DFT results

K2MnBr6 in I4/m, tetragonal was studied in r2SCAN+U+rVV10, where its density equals 3.88 g/cm³ and its energy above competing phases equals 45 meV/atom.
Within r2SCAN, Cs4Ag2Te3 in Fmm2 is found to have a magnetic moment of 0.00 μB/atom.
TlPbLaSe6 in I4cm was studied in HSE06, where its calculated band gap equals 0.76 eV.
AcAuUO6 in I-4, tetragonal was studied in r2SCAN+rVV10, where its formation energy equals -2.49 eV/atom.
Within r2SCAN+U+rVV10 fit to orders, NiCrF6 in R-3 is found to have a magnon bandwidth by the fit to orders of 22 meV and a Curie-Weiss temperature by the fit to orders of -70 K.
ErV2Ga4 in I4/mmm, tetragonal was studied in PBE, where its shear modulus equals 74 GPa and its Young's modulus equals 184 GPa.
Within r2SCAN, PdBr2 in R-3m, rhombohedral is found to have a magnetic moment of 0.00 μB/atom.
Within r2SCAN, MgTiNb2S6 in R-3, rhombohedral is found to have a volume of 18.9 Å³/atom.